Calculated properties

non-crystalline HfO2 with 6.7 surface OH groups per square nanometer, reaction O-H* + Hf(NMe2)4 → O-Hf(NMe2)3* + HNMe2 (Hf(NMe2)4 = tetrakis(dimethylamido)hafnium) at a full inhibitor layer of ethanol (bound by EtOH + OH* → C2H5O* + H2O; 5.9 per nm²), 1.19 nm² supercell, gas pressure 10 Pa by transition-state theory on rev-vdW-DF2//r²SCAN+rVV10 (remark: not checked against measurements; a lower path may exist; from a constrained structure, not a true saddle; one patch of a glass that a learned potential made; the final products' energy is unknown; with estimated vibrations) → log10 of the site-normalised net rate (s⁻¹) at 150 °C, parallel reactions not considered -50.9, log10 of the site-normalised net rate (s⁻¹) at 250 °C, parallel reactions not considered -42.2, log10 of the site-normalised net rate (s⁻¹) at 350 °C, parallel reactions not considered -36.3
Ge(100)-(2×1):H with one H per dimer atom, reaction Ge-H* + PH3 → Ge-PH2* + H2, 1.28 nm² supercell, gas pressure 10 Pa by transition-state theory on HSE06-D3(BJ)//r²SCAN+rVV10 (remark: r2SCAN+rVV10 missed its lab check on sticking probabilities; with estimated vibrations) → log10 of the site-normalised net rate (s⁻¹) at 150 °C, parallel reactions not considered -20.0, log10 of the site-normalised net rate (s⁻¹) at 250 °C, parallel reactions not considered -15.9, log10 of the site-normalised net rate (s⁻¹) at 350 °C, parallel reactions not considered -13.1, log10 of the site-normalised net rate (s⁻¹) at 450 °C, parallel reactions not considered -11.0
Cu2O(100) with 5.6 bridging OH per nm² (a model of copper's native oxide), carrying the product of Ru(EtCp)2 → C14H17Ru* + H* (by C-H scission, and then H2O leaves to the gas, taking the surface's OH with it), reaction Ru(EtCp)(C7H8)* + H2 → RuH(C7H8)* + EtCpH, 1.43 nm² supercell, gas pressure 10 Pa by transition-state theory on r²SCAN+rVV10 (remark: not checked against measurements; the precursor's own reaction is doubtful; the reference surface relaxed to a lower form; the surface rearranged as it relaxed) → log10 of the site-normalised net rate (s⁻¹) at 150 °C, parallel reactions not considered -21.2, log10 of the site-normalised net rate (s⁻¹) at 250 °C, parallel reactions not considered -15.6, log10 of the site-normalised net rate (s⁻¹) at 350 °C, parallel reactions not considered -11.9, log10 of the site-normalised net rate (s⁻¹) at 450 °C, parallel reactions not considered -9.5
amorphous Al2O3 with 7.2 OH per nm², reaction MoCl5 → MoCl4* + Cl* at a full inhibitor layer of 1,2,4-triazole (bound by triazole + OH* → C2H2N3* + H2O; 2.7 per nm²), 1.11 nm² cell, gas at 10 Pa by transition-state theory on r²SCAN+rVV10 (remark: not checked against measurements; from a constrained structure, not a true saddle; one patch of a glass that a learned potential made; the product can fall back, so it assumes a further step that takes 1 s; the slab has a lower form; the top may be a constrained point on the way into the layer; with estimated vibrations) → log10 of the site-normalised net rate (s⁻¹) at 250 °C, parallel reactions not considered -1.5, log10 of the site-normalised net rate (s⁻¹) at 400 °C, parallel reactions not considered -2.2, log10 of the site-normalised net rate (s⁻¹) at 550 °C, parallel reactions not considered -4.2